{"formula": "Ge2WCrTe6", "case": "sheet, +2.4% biaxial strain in its plane", "xc": "DFT (PBEsol)", "remark": "doubtful", "net spin moment [μB/atom]": 0.5}